Simulation summary

- tetragonal Ni$_2$NdSb$_2$ (I4/mmm, tetragonal): r2SCAN, from the optical spectrum free-carrier plasma energy 4.38 eV
- rhombohedral Pt$_3$Cu$_4$O$_8$ (R$\bar{3}$m, rhombohedral): r2SCAN+U formation energy per atom -0.57 eV atom⁻¹
- monoclinic InMnRb$_6$O$_6$ (P2$_1$, monoclinic): r2SCAN+U shear modulus 14 GPa, Young's modulus 38 GPa
- hexagonal Ti$_5$Si$_3$C (P6$_3$/mcm, hexagonal), (0001) surface plane: r²SCAN work function φ 3.22 eV
- MgAl2SiN4 (Cmc21): r²SCAN formation energy per atom -1.45 eV atom⁻¹
- InRh3S6 (I41/amd), (001) surface: r2SCAN+rVV10 surface energy per unit area 0.74 J/m^2
- Ga4BiSb3 (I-42m): r2SCAN, with independent particles 365 nm k value of the film 2.36, optical constant n of the film at a wavelength of 365 nm 4.06
- hexagonal Pt$_2$ScB (P6$_2$22, hexagonal): r²SCAN formation energy per atom -1.01 eV atom⁻¹
- CsYZnTe3 (Cmcm), (011) surface: r²SCAN surface energy per unit area 0.29 J/m^2
- HfTaN2 (P4/mmm): r²SCAN shear modulus 149 GPa, Young's modulus 386 GPa
- orthorhombic ScGeSi (Cmcm, orthorhombic): r²SCAN formation energy per atom -0.52 eV atom⁻¹
- hexagonal Hf$_4$CN$_3$ (P6$_3$mc, hexagonal): r²SCAN shear modulus 187 GPa, Young's modulus 455 GPa
- Ag2MgSiTe4 (I-4), (121) surface: r2SCAN+rVV10 (remark: may be polar) surface energy per unit area 0.47 J/m^2
- orthorhombic SnTiO$_4$ (Pbca, orthorhombic): r²SCAN ρ 5.64 g/cc, ΔE vs. competing phases 20 meV atom⁻¹, crystal binding energy relative to isolated atoms 5.80 eV atom⁻¹
- Zn5(CN2)4(OH)F (Imm2): r2SCAN+rVV10 calculated direct band gap 3.05 eV
- YAs (F-43m): r²SCAN formation energy per atom -1.26 eV atom⁻¹; vs experiment: YAs (NaCl structure, Fm-3m): formation enthalpy = -77.4 kcal/mol
- Ho6MgFeNi8Sb8 (F-43m): r²SCAN cell volume per atom 20.1 Å³ per atom
- triclinic Cd$_2$AgNaB$_2$S$_6$ (P1, triclinic): r2SCAN+rVV10 calculated direct band gap 2.24 eV
- LaAsO (Cmcm): r²SCAN shear modulus 39 GPa, Young's modulus 100 GPa
- monoclinic V$_2$CaO$_6$ (P2/c, monoclinic): r2SCAN+U calculated direct band gap 2.73 eV
- monoclinic AlSrLiSb$_2$ (P2/m, monoclinic): r²SCAN magnetic moment per atom 0.00 μB per atom
- orthorhombic CeBa$_2$S$_4$ (Pbam, orthorhombic): strained cells' stresses (r2SCAN+rVV10) longitudinal elastic modulus (AMSET input) 80 GPa
- CdIn2SnP4 (I-4): r2SCAN+rVV10 cell volume per atom 25.3 Å³ per atom
- orthorhombic ThTe$_2$O$_6$ (Pbcn, orthorhombic): r2SCAN+rVV10 calculated direct band gap 3.48 eV